* zircon-type hafnium silicate, +1.5% shear strain between [110] and [001]: DFT (PBEsol) ΔE vs. the undeformed cell 0.849 meV atom⁻¹, τ 1.683 GPa
* K2ClBr [R-3m], -3% biaxial strain in the (0001) plane: r2SCAN+rVV10 ΔE vs. the undeformed cell 5.109 meV atom⁻¹, avg. in-plane stress (+ = tension) -0.804 GPa
* RuCo2NiSi8 [P2/m, #10], -1% biaxial strain in the (001) plane: PET-OMat-S (machine-learned potential) ΔE vs. the undeformed cell 1.337 meV atom⁻¹, avg. in-plane stress (+ = tension) -1.381 GPa
* GaAlWO6 [P-421m, #113], +1% biaxial strain in the (001) plane, other dimensions held: SevenNet-0+D3(BJ) (machine-learned potential) ΔE vs. the undeformed cell 2.765 meV atom⁻¹, avg. in-plane stress (+ = tension) 4.188 GPa
* PtSe2, sheet, +1.2% biaxial strain in its plane: GFN1-xTB (tight binding) ΔE vs. the undeformed cell 2.501 meV atom⁻¹, mean in-plane 2D stress (positive = tensile) 0.828 N/m
* ZrRuN2 [R-3m], +2.4% shear strain between [0001] and [1-100]: DFT (PBEsol) ΔE vs. the undeformed cell 4.035 meV atom⁻¹, τ 5.213 GPa
* GeSc2Se2Te2 [I-4m2, #119], +1% uniaxial strain along [100]: PET-OMAD-S (machine-learned potential) ΔE vs. the undeformed cell 1.041 meV atom⁻¹, uniaxial normal stress (compression negative) 1.287 GPa
* MgCd [P3m1, #156], +3% biaxial strain in the (0001) plane: CHGNet 0.3.0 (machine-learned potential) ΔE vs. the undeformed cell 4.863 meV atom⁻¹, avg. in-plane stress (+ = tension) 1.137 GPa
* WMoGeSi3 [Amm2], +3% uniaxial strain along [100], other dimensions held: MACE-MPA-0 (machine-learned potential) ΔE vs. the undeformed cell 19.33 meV atom⁻¹, uniaxial normal stress (compression negative) 14.20 GPa
* Bi2SSeTe [R3m, #160], -0.5% biaxial strain in the (0001) plane: PBE+D3(BJ) ΔE vs. the undeformed cell 0.384 meV atom⁻¹, avg. in-plane stress (+ = tension) -0.415 GPa
* SbP4TaO10 [Pc, #7], -1% biaxial strain in the (010) plane: MACE-MPA-0 (machine-learned potential) ΔE vs. the undeformed cell 0.627 meV atom⁻¹, avg. in-plane stress (+ = tension) -0.656 GPa
* LiCu3Al4O8 [C2, #5], -1.5% biaxial strain in the (010) plane: SevenNet-l3i5 (machine-learned potential) ΔE vs. the undeformed cell 3.262 meV atom⁻¹, avg. in-plane stress (+ = tension) -2.968 GPa
* NbO2 (niobium dioxide) [C2/m, #12], -3% uniaxial strain along [001]: DFT (PBE) ΔE vs. the undeformed cell 6.647 meV atom⁻¹, uniaxial normal stress (compression negative) -5.023 GPa
* Si2GeSn [P3m1, #156], +0.75% uniaxial strain along [11-20]: DFT (LDA) ΔE vs. the undeformed cell 0.506 meV atom⁻¹, uniaxial normal stress (compression negative) 0.916 GPa
* tetragonal lead titanate, -0.75% uniaxial strain along [110]: DFT (PBE) ΔE vs. the undeformed cell 0.398 meV atom⁻¹, uniaxial normal stress (compression negative) -1.256 GPa
* Pt2Mo-type VNi2 [Immm, #71], +2% uniaxial strain along [100]: PET-OMAD-S (machine-learned potential) ΔE vs. the undeformed cell 2.663 meV atom⁻¹, uniaxial normal stress (compression negative) 3.565 GPa